Rh₂ZnIn₂ (100) surface in P4/mbm, 13.0 Å slab by DFT-PBEsol -> specific surface energy 1.84 J/m²
RbSO4F in P-1, Cl substituting for O (site 4 of 4), 1 in 16 by DFT-r2SCAN -> total spin moment ms of the cell 1 Bohr magnetons, largest on-site spin moment 0.510 Bohr magnetons
CuAl2-type Fe₂B, germanium at the iron position, on 1 of 16 sublattice sites by PBEsol+DMFT -> max. long-lived d moment (PM state) 1.188 Bohr magnetons, maximum equal-time d-shell moment 2.064 Bohr magnetons
TcCl3 in C2/m, sheet, 1 layer by PBEsol+DMFT -> computed band gap Eg 0.00 eV
mcbirneyite (Cu₃V₂O₈), ruthenium at the vanadium position, on 1 of 4 sublattice sites by vdW-DF -> total spin moment ms of the cell 0.982 Bohr magnetons, largest on-site spin moment 0.475 Bohr magnetons
stannite-type Cu₂HgGeTe₄ (100) surface, 9.2 Å slab by DFT-PBEsol -> specific surface energy 0.53 J/m²
Mg₂CuGa₈ in Cmmm, indium at the gallium position (site 1 of 3), on 1 of 24 sublattice sites by r2SCAN+D4 -> density of states within about 0.4 eV of the Fermi energy 0.340 states/eV per atom
PbGeSn₂Se₃Te in Amm2 by DFT-HSE06 -> computed band gap Eg 0.75 eV